## Cu12In3Sn (space group P4/mmm)
HSE06 results
heat of formation: -0.03 eV atom⁻¹

## orthorhombic ScMo2AlIn3 intermetallic (space group Cmmm, #65), ordered, space group Cmmm, 50% unlike pairs
PBEsol results
heat of formation: -0.05 eV atom⁻¹

## C14 Mo2Co3Si
optB88-vdW results
remark: doubtful: it includes the strain energy of another functional's geometry
heat of formation: -0.26 eV atom⁻¹

## monoclinic ordered YSn0.75Si1.25 (space group C2, #5)
SevenNet-l3i5 (machine-learned potential) results
remark: doubtful: it relaxed to a cell whose proportions differ from the given one's by over 8%
heat of formation: -0.44 eV atom⁻¹

## trigonal strontium manganese oxide SrMn2O8 (space group P-3m1, #164)
r2SCAN+D3(BJ) results
heat of formation: -1.66 eV atom⁻¹

## monoclinic Rh6AgCu intermetallic (space group C2/m, #12)
PBEsol results
heat of formation: 0.15 eV atom⁻¹

## tetragonal Ta2Ru4NiPt intermetallic (space group P4/mmm, #123)
AM05 results
remark: doubtful: it includes the strain energy of another functional's geometry
heat of formation: -0.34 eV atom⁻¹

## cubic hafnium copper carbide Hf2Cu6C (space group Fm-3m, #225)
PET-OMat-S (machine-learned potential) results
heat of formation: 0.29 eV atom⁻¹

## trigonal thorium copper antimonide ThCu2Sb2 (space group P-3m1, #164)
HSE06 results
remark: doubtful: it includes the strain energy of another functional's geometry
heat of formation: -0.54 eV atom⁻¹

## NbCoNO (space group P4/nmm)
RPA@r2SCAN results
heat of formation: -0.72 eV atom⁻¹

## trigonal potassium lithium manganese hydride K2LiMnH6 (space group P-3m1, #164)
MS-B86bl results
heat of formation: -0.22 eV atom⁻¹

## tetragonal Mg6SnAl intermetallic (space group P4/mmm, #123)
r2SCAN results
heat of formation: -0.06 eV atom⁻¹

## cubic VIr intermetallic (space group Pm-3m, #221)
PET-OMat-S (machine-learned potential) results
heat of formation: -0.23 eV atom⁻¹

## tetragonal Rh5Co intermetallic (space group P4/mmm, #123)
r2SCAN results
remark: doubtful: it includes the strain energy of another functional's geometry
heat of formation: 0.03 eV atom⁻¹

## trigonal niobium molybdenum selenide NbMoSe4 (space group P-3m1, #164)
r2SCAN+D3(BJ) results
heat of formation: -0.85 eV atom⁻¹

## hexagonal tungsten indium carbide W2InC (space group P6_3/mmc, #194)
r2SCAN results
heat of formation: 0.23 eV atom⁻¹

## Sr2RuZnO6 (space group C2/m)
r2SCAN results
heat of formation: -2.11 eV atom⁻¹

## monoclinic barium zirconium tin oxide BaZrSnO5 (space group C2/c, #15)
PBEsol results
heat of formation: -2.69 eV atom⁻¹

## trigonal Fe2Sn intermetallic (space group P-3m1, #164)
PBEsol results
heat of formation: 0.19 eV atom⁻¹

## cubic cesium rhodium fluoride Cs3RhF6 (space group Fm-3m, #225)
r2SCAN results
heat of formation: -2.62 eV atom⁻¹

## monoclinic Fe2Ir intermetallic (space group C2/m, #12)
PET-OMat-S (machine-learned potential) results
heat of formation: -0.02 eV atom⁻¹

## tetragonal U3Si2C2 (space group I4/mmm, #139)
r2SCAN results
remark: doubtful
heat of formation: -0.39 eV atom⁻¹

## trigonal ordered AlP0.375Sb0.625 (space group P3m1, #156)
PBEsol results
heat of formation: -0.20 eV atom⁻¹

## triclinic Zr3S2Te2Se2 (space group P1, #1), ordered, space group P1, 53% unlike pairs
r2SCAN+D3(BJ) results
heat of formation: -1.49 eV atom⁻¹